Calculations on vacancy-mediated migration of potassium in Nb [Im-3m, #229] (on the Nb sublattice, in a pair with one Nb vacancy) with DFT-r2SCAN yield a net atomic charge of K from Bader analysis, lowest-energy state of 0.50 e, a magnetic moment of the potassium atom in the minimum-energy configuration of 0 Bohr magnetons, a ΔV_rel (ground state) of 3.0 Å³ and a shortest K-Nb distance in the lowest-energy state of 2.96 angstrom.
Calculations on a surface Al atom (bonded to 9 Al, and to Ti of the adsorbate; 0.1 Å above the adsorbate-free surface's top heavy atom; one of 2 alike) beside intact adsorbed Ti(NMe2)4 on pristine aluminum (111) substrate (coverage = 0.91/nm2) with RPBE ΔSCF on r2SCAN+rVV10 geometries (remark: its lab check passed, but had no case like this; partly dissociated, with a bond stretched by over 18%) yield an Al 2p3/2 BE (vs. E_F, one-point calibration to experiment) of 72.49 eV and an Al 2p3/2 core-level shift with respect to the substrate line of -0.15 eV.
Calculations on the band of the umbrella of GeH3 bonded to Si (mixed with the umbrella of GeH3 bonded to Ge; one mode per cell) at the reacting site after the step Ge2H6(g) → GeH3* + GeH3* (at two bonded surface atoms (bare Si and bare Ge)) on otherwise H-passivated (110) surface of Si (lateral cell size 1.3 nm²) with r2SCAN+rVV10 (remark: the product may have lower forms) yield a vibrational frequency in the harmonic approximation of 792 cm⁻¹ and a harmonic freq. (deuterated, H → D) of 568 cm⁻¹.
With DFT-HSE06, we obtain for interstitial O atom in the vicinity of the a-Al2O3/a-In3GaZn2O8 interface (5.0 Å into amorphous Al2O3 from interface 2, bonded to 2 Al + 1 O at charge 0 and to 3 Al at charge -2, E_F at the VBM of amorphous In3GaZn2O8, relative to O2 molecules) (remark: one site in one model; its depth differs with its charge; not checked against measurements) a defect formation energy in charge state -1 of 3.23 eV and a defect formation energy in charge state -2 of 4.16 eV.
With DFT-r2SCAN, we obtain for an O atom (bonded to 3 Ga; 2.77 Å from the defect) at interstitial H (charge +1; as a hydroxyl; nearest metals Ga at 2.3 Å, Ga at 2.6 Å, Ga at 2.7 Å, Ga at 2.7 Å and Ga at 2.9 Å) in Ga2O3 in the amorphous phase (remark: such values missed their lab check; a learned potential made the glass) a ¹⁷O C_Q of 5.09 MHz and an asymmetry η_Q of the quadrupole coupling tensor of 0.33.
Calculations on CF3CCHC(CF3)O on the (101) face of Al/Cu-terminated θ-CuAl2 with optB88-vdW//rev-vdW-DF2 (remark: the same calculation in rev-vdW-DF2 missed its lab check) yield a formation energy relative to H2O(g), CH4(g), HF(g) and H2(g) of 7.37 eV.
Calculations on Ru on Zr's site in monoclinic ZrO2 [P21/c] (charge -3, spin 1/2, about C1 symmetry, nucleus: O with 2 Zr at 1.92 to 2.00 Å, 2.89 Å from the atom with the most spin) with DD-PBE0 on HSE06 geometries (remark: this charge is never the stable one) yield an isotropic ¹⁷O hyperfine constant A_iso of -1.95 MHz, an anisotropic ¹⁷O hyperfine coupling constant b (A∥ = a + 2b) of -0.63 MHz and a net unpaired spin inside the atomic Voronoi polyhedron of 0.004 electrons.
Calculations on an O atom (bonded to 2 In, 1 Ga and 1 Zn at 1.91 to 2.21 Å) in amorphous In-Ga-Zn oxide (In:Ga:Zn = 3:1:1) (defect-free, quenched sample 5) with HSE06 on r2SCAN geometries (remark: such values missed their lab check; a learned potential made the glass) yield a ¹⁷O C_Q of 3.22 MHz.